Simulation summary

Y2O2Te (space group No. 139), +1% (110) biaxial strain; r2SCAN; static dielectric constant: 26
zinc-blende MgS; PBEsol; static dielectric constant: 7; vs experiment: MgS (rock salt, Fm-3m): static permittivity = 11